Calculated properties

crystal	symmetry	method	result
Ti4NbAl3	P4/mmm, #123	r²SCAN	quadrupole coupling size (Nb) 43.7 MHz; highest NQR line (Nb) 7.28 MHz
BaPdTlPb	Cmc21, #36	r²SCAN	quadrupole coupling size (Pd) 91.4 MHz; highest NQR line (Pd) 27.0 MHz; field gradient Vzz (Tl) 12.7 ×10²¹ V/m²; field gradient's asymmetry (Tl) 0.05; field gradient Vzz (Pb) 17.6 ×10²¹ V/m²; field gradient's asymmetry (Pb) 0.00